Simulation summary

We ran DFT-PBEsol on In4Cu3Au (P3m1, no. 156) and found that its density of electronic states g(E) within roughly 0.2 eV on either side of the Fermi level is 0.357 states/eV per atom. We ran PET-OMAD-S (machine-learned potential) on klockmannite CuSe (P6_3/mmc, no. 194) (biaxially strained by -2.4% in the (0001) plane) and found that its E_strained − E_unstrained is 15.33 meV per atom and its mean in-plane stress σ∥ (positive = tensile) is -5.526 GPa. When a sheet of TiSSe is calculated with HSEsol (remark: doubtful: this k-mesh is coarse for a metal), the electron work function is 5.31 eV. When Re2NiSn (Ama2) is calculated with PET-OMat-S (machine-learned potential), the lowest ω_opt(Γ) (< 0 if imaginary) is 46.70 1/cm. We ran DFT-PBE on HgB2TiO6 (R-3) (+1.5% biaxial strain in the (0001) plane) and found that its E_strained − E_unstrained is 4.089 meV per atom and its mean in-plane stress σ∥ (positive = tensile) is 4.033 GPa. When ordered CrSe0.5Te0.5 (P4mm, no. 99) is calculated with DFT (r2SCAN), the density of electronic states g(E) within roughly 0.2 eV on either side of the Fermi level is 0.465 states/eV per atom, the mean carrier speed at the Fermi energy is 3.093 10⁵ m/s, the DOS spin polarization near EF is 62.04 % and the largest atomic spin magnetic moment is 0.392 Bohr magnetons. When Ni3Co2Si10 (Immm, no. 71) (-3% uniaxial deformation along [100]) is calculated with DFT (r2SCAN) (remark: doubtful: the average over energy may be far from the value at the Fermi level itself, and can even change the other way), the density of electronic states g(E) within roughly 0.4 eV on either side of the Fermi level is 0.144 states/eV per atom. We ran PET-MAD-S 1.6 (machine-learned potential) on AlGa2Sb3 (P3m1, no. 156) (under biaxial strain of +2% in the (10-10) plane, other dimensions fixed) and found that its E_strained − E_unstrained is 8.706 meV per atom and its mean in-plane stress σ∥ (positive = tensile) is 2.280 GPa. When CoBaOSe (Cmcm, no. 63) (biaxially strained by +2.4% in the (001) plane) is calculated with DFT-PBEsol, the volume per atom is 20.5 Å3/atom. We ran DFT (r2SCAN) on HfNiSi4 (R-3m) and found that its calculated electronic band gap is 0.00 eV. We ran MACE-MPA-0 (machine-learned potential) on NiCoMn (P3m1, no. 156) (biaxially strained by -3% in the (0001) plane) and found that its E_strained − E_unstrained is 24.33 meV per atom and its mean in-plane stress σ∥ (positive = tensile) is -13.40 GPa. When HfFe2SrO6 (R3, no. 146) is calculated with optB88-vdW (remark: doubtful), the conduction-band effective mass is 6.59 mₑ.